Task: estimate the r2SCAN result for W$_{2}$SrO$_{7}$ (P4/mmm).
Answer: volume per atom 14.4 Å³ per atom

Task: estimate the r2SCAN+rVV10 result for the BiSn$_{2}$Hg$_{3}$K$_{5}$(001) surface (Cmc2$_{1}$).
Answer: surface energy 0.22 J/m^2

Task: estimate the PET-OMat, harmonic, on a structure that the potential relaxed and DFT didn't result for ZnCr2ZrSe6 (Pmc21).
Answer: MLIP-predicted lowest ω$_{opt}$(Γ) (< 0 if imaginary) 23 1/cm, MLIP highest zone-center phonon frequency without the non-analytical correction 283 1/cm, minimum phonon frequency over cell-doubling q-points with a machine-learned interatomic potential (negative values denote imaginary frequencies) 11 1/cm, imaginary soft-mode frequency from an ML potential (most negative value, 0 if none) 0 1/cm, phonon ω$_{max}$ (MLIP) 283 1/cm and average phonon frequency from a machine-learning interatomic potential 158 1/cm

Q: What does r2SCAN+rVV10 give for SnGa$_{2}$CdSb$_{4}$ (I$\bar{4}$)?
A: The volume per atom is 31.3 Å³ per atom.

Task: estimate the r2SCAN+D4 result for the (210) surface of LiCdBi (Pnma).
Answer: surface energy 0.40 J/m^2

Task: estimate the r2SCAN+rVV10 result for BiSb$_{2}$Se$_{5}$ (C2/m).
Answer: theoretical density 6.19 g/cm^3, energy relative to competing phases 28 meV/atom and cohesive energy (E$_{coh}$) 3.00 eV/atom

Q: What does r2SCANh give for AlLiH$_{4}$ (Cmmm)?
A: The calculated direct band gap is 5.11 eV, the theoretical density is 1.23 g/cm^3 and the energy relative to competing phases is 9 meV/atom.
As measured, AlLiH4 (monoclinic, P21/c) has a density of 0.92 g/cm³ (298 K).

Task: estimate the r2SCAN result for Be$_{37}$Si$_{5}$P$_{26}$ (C222).
Answer: bulk elastic modulus 94 GPa

Task: estimate the r2SCAN+rVV10 result for W$_{2}$ZrO$_{7}$ (P$\bar{1}$).
Answer: volume per atom 11.8 Å³ per atom

Q: What does HSE06 give for Ag$_{2}$CaS$_{2}$ (I4$_{1}$/amd)?
A: The calculated bandgap is 2.65 eV.

Q: What does r2SCAN+rVV10 give for HgAuSr$_{2}$GeAs (Pmma)?
A: The net spin moment is 0.00 Bohr magnetons per atom.

Q: What does AFQMC on cohesion (with the RPA's size correction) give for Al$_{5}$O$_{3}$N$_{3}$ (Pmm2)?
A: The E$_{coh}$ (AFQMC) is 6.00 eV/atom and the ratio of the correlation contribution to the total cohesive energy is 32 %.

Q: What does HSE06 give for ZnGe(NH3)2S3 (R3)?
A: The volume per atom is 23.2 Å³ per atom.

Q: What does r2SCAN give for FeLi$_{3}$N$_{2}$ (Ia$\bar{3}$)?
A: The largest site-resolved magnetic moment is 3.19 μB, the saturation magnetic polarisation J$_{s}$ is 0.00 T and the lowest energy among non-FM spin configurations, referenced to FM is -683 meV per magnetic atom.

Q: What does HSE06 give for Ba2Sb2O5 (Pnma)?
A: The calculated direct band gap is 3.39 eV.

Task: estimate the r2SCAN result for CdFe2S4 (P-3m1).
Answer: net spin moment 0.00 Bohr magnetons per atom